Simulation summary

Q: What does HSE06 give for an aluminum dopant on a silicon site complexed with a beryllium dopant on a silicon site (AlSi–BeSi) in 4H-SiC (in its lowest form at each charge) (remark: the spin is unsure; the pair may not be bound; its two charges lie on unlike sites or axes; not checked against measurements)?
A: The (-/2-) defect level above the top of the valence band is 0.94 eV, the pressure coefficient of the energy separation from the VBM up to the (-1/-2) level is 3 meV/GPa and the pressure coefficient of the depth of the (-1/-2) charge transition level below the conduction band edge is 0 meV/GPa.

Q: What does G0W0@ωB97X-D3(BJ)//ωB97X-D3(BJ) give for gaseous Nb(NMe2)5 (name: pentakis(dimethylamido)niobium) (remark: not checked against measurements)?
A: The binding energy of occupied level 13, counted from the highest, with levels of like energy grouped is 14.3 eV, the binding energy of occupied level 14, counted from the highest, with levels of like energy grouped is 14.6 eV, the binding energy of occupied level 15, counted from the highest, with levels of like energy grouped is 15.0 eV, the binding energy of occupied level 16, counted from the highest, with levels of like energy grouped is 15.3 eV, the binding energy of occupied level 17, counted from the highest, with levels of like energy grouped is 15.5 eV and the binding energy of occupied level 18, counted from the highest, with levels of like energy grouped is 15.8 eV.

Task: estimate the HSE06 ΔSCF result for an O atom (bonded to 1 Zn at 1.95 Å and 2 In at 2.01 to 2.06 Å; 5.6 Å from the defect's centre; 4.5 Å into the amorphous InGaZnO4 from the other interface) at an O vacancy (charge 0; 6.3 Å into the amorphous InGaZnO4 from the interface) in a stack of a-HfO2 on a-InGaZnO4 (remark: atoms' shifts narrowly missed their lab check; one small model of the interface; includes a wider rearrangement of the stack).
Answer: O 1s core-level shift with respect to the mean binding energy in the interior of a-InGaZnO4 without the defect -0.87 eV

Task: estimate the r²SCAN+rVV10 result for bare rutile SnO2(110) after adsorption of 3.1 H per nm² (1.29 nm² cell) (remark: a rebuilt layer, which a real surface needn't reach; electrons probably enter the slab's conduction band, so it's sensitive to the cell and method; from a provisional projection; sensitive to the slab's thickness).
Answer: avg. ICOHP (O–Sn back bonds, intact), before modification, surface O binding 1 added H -5.63 eV and mean ICOHP of the intact O–Sn back bonds after modification, for surface O bonded to 1 added H -3.86 eV

Q: What does PBEsol on r²SCAN geometries give for hafnium diffusing by the vacancy mechanism in TiSi2 [Cmcm, No. 63] (on Ti's site, paired with a vacancy of Ti, axes a < c < b) (remark: not checked against measurements; activation energies built on it missed their lab check)?
A: The migration energy along [001] is 5.73 eV, the upper limit of the migration energy within the (010) plane is 6.41 eV and the peak energy of the highest impurity–vacancy exchange step, measured from the most strongly bound impurity–vacancy pair is 5.40 eV.

Q: What does r²SCAN ΔSCF on r²SCAN+rVV10 geometries give for a surface Pt atom (bonded to 9 Pt, and to C of the adsorbate; 0.1 Å above the adsorbate-free surface's top heavy atom; one of 2 alike) beside the adsorbed product of the step CoCp(CO)2 → Co(C5H5)(CO)* + CO* on bare Pt(111) (coverage 0.94 per nm²) (remark: its lab check passed, but had no case like this; not fully relaxed in its magnetic state; the product may have lower forms)?
A: The binding energy of the Pt 4f7/2 photoemission line (zero at the Fermi level, calibrated using one measured line) is 71.56 eV, the binding energy offset of the platinum 4f7/2 photoemission peak from the substrate's own peak is 0.50 eV, the initial-state component of the Pt 4f7/2 binding energy shift with respect to the substrate line is 0.06 eV and the final-state (screening) contribution to the Pt 4f7/2 binding energy shift from the substrate line is 0.44 eV.

Q: What does r²SCAN give for a nitrogen dopant on an oxygen site complexed with a zirconium dopant on a scandium site (NO–ZrSc) in cubic Sc2O3 [Ia-3, No. 206] (charge -2, on the Sc site with 6 O at 2.08 to 2.16 Å) (remark: such values missed their lab check)?
A: The initial-state chemical shift of the O 1s binding energy with respect to the defect-free host, averaged over 2 atoms located 3.4 Å from the center of the defect is -0.39 eV, the O 1s EB(defective) − EB(pristine) in the initial-state picture for an atom 3.8 Å from the defect centre is -0.37 eV and the O 1s EB(defective) − EB(pristine) in the initial-state picture for an atom 4.1 Å from the defect centre is -0.34 eV.

Q: What does DD-RSH-CAM give for an arsenic dopant on a magnesium site (AsMg) in Zn7MgSe8 [F-43m, No. 216] (an ordered alloy)?
A: The r_min(As–Se), charge state q = +3 is 2.36 Å, the off-centre displacement of the As atom at charge +3 is 0.01 Å, the r_min(As–Se), charge state q = +2 is 2.46 Å, the off-centre displacement of the As atom at charge +2 is 0.01 Å, the r_min(As–Se), charge state q = +1 is 2.52 Å and the off-centre displacement of the As atom at charge +1 is 0.07 Å.

Task: estimate the r²SCAN+rVV10 result for the band of the rock of CH3 bonded to N (mixed with the rock of CH3 bonded to C; the lower in wavenumber of 2 such; 2 modes per cell) at the reacting site before the step O-Hf(NEtMe)(OH)2* + H2O → O-Hf(OH)3* + HNEtMe (earlier: Hf(NEtMe)4 binds at O-H and loses NEtMe as HNEtMe, then H2O replaces the grafted group's NEtMe with OH, releasing HNEtMe (twice)) on α-cristobalite SiO2(101) with 4.9 single silanols per nm² (1.6 nm² cell) (remark: such values missed their lab check in r2SCAN+rVV10).
Answer: min. harmonic freq. in the band 1100 1/cm and harmonic frequency ω of the band's highest-frequency mode 1120 1/cm

Q: What does r²SCAN give for substitutional Ge on an Zn site near the amorphous HfO2/amorphous InGaZn4O7 interface (1.7 Å into the amorphous InGaZn4O7 from interface 1) (remark: one site in one model; shallow levels aren't counted)?
A: The only stable charge state within the gap of amorphous InGaZn4O7 is 2 e.

Task: estimate the transition-state theory with Eckart tunneling on PW6B95-D3(BJ)//ωB97X-D3(BJ) (ωB97X-V for some structures) result for the bimolecular oxidative-addition reaction between MoBr4(g) and CH3CH2I(g) producing Mo(C2H5)Br4I(g) (remark: the same calculation in ωB97M-V missed its lab check on rates; spin-contaminated; needs a change of spin, so may be far slower; may be far slower at low pressure; a path in another spin may be far faster; backside and radical paths weren't searched).
Answer: log10 k_HPL (singlet pathway, T = 100 °C, k in cm³/molecule/s) -34.8, log10 k_HPL (singlet pathway, T = 200 °C, k in cm³/molecule/s) -30.6, log10 k_HPL (singlet pathway, T = 300 °C, k in cm³/molecule/s) -27.8 and log10 k_HPL (singlet pathway, T = 400 °C, k in cm³/molecule/s) -25.9

Q: What does rev-vdW-DF2 give for the decomposition of ScCl3* to ScCl2* + Cl* over Al/Sc-terminated Al3Sc(111) in the presence of coadsorbed C2H5 (5.2 nm⁻²) (1.16 nm² cell) (remark: this method missed its lab check on clean surfaces' barriers; the saddle has no imaginary mode on a rigid slab; the layer rearranges into a higher form than its reference, and a lower one may exist; getting through the layer probably has a higher barrier)?
A: The activation energy from the adsorbed reactant is 0.62 eV and the TS energy vs. gas-phase reactant is -0.62 eV.